Computed values

1. tetragonal HfNb2Al2 in P4/mbm: DFT (r2SCAN) electronic DOS in a window of about ±0.4 eV centered on the Fermi energy 0.627 states/eV per atom
2. tetragonal La2Ga2Sn in P4/mbm: DFT-PBEsol electronic DOS in a window of about ±0.4 eV centered on the Fermi energy 0.618 states/eV per atom
3. rhombohedral YZr3Al8 in R3m, Sc_Zr (next to 12 Al and 4 Zr), substitution level 1/12: DFT (r2SCAN) electronic DOS in a window of about ±0.4 eV centered on the Fermi energy 0.373 states/eV per atom
4. tetragonal FePt3 in P4/mmm, Si_Pt (site 2 of 2), substitution level 1/24: DFT-PBEsol electronic DOS in a window of about ±0.4 eV centered on the Fermi energy 0.872 states/eV per atom, spin polarization P close to the Fermi level 1.45 %, net spin magnetic moment per cell 0.161 μB, largest local magnetic moment (spin contribution) 3.298 μB
5. rhombohedral Y5CN4 in R-3m, neutral V_Y (site 2 of 3), 30 atoms/cell: HSE03 electronic DOS in a window of about ±0.4 eV centered on the Fermi energy 0.299 states/eV per atom
6. tetragonal ordered Ta0.875Nb0.125 in I4/mmm, Zr_Ta (site 1 of 3), 3.57% Zr-doped: hybrid DFT (HSE06) electronic DOS in a window of about ±0.4 eV centered on the Fermi energy 1.119 states/eV per atom
7. tetragonal ordered Pt2Ge0.5Si0.5 in P4/mmm, Sn_Ge, substitution level 1/4: DFT (r2SCAN) electronic DOS in a window of about ±0.4 eV centered on the Fermi energy 0.263 states/eV per atom
8. MgRh2Al in P4/mmm, Cd substituting for Mg, 1 in 8: DFT-PBEsol electronic DOS in a window of about ±0.4 eV centered on the Fermi energy 0.327 states/eV per atom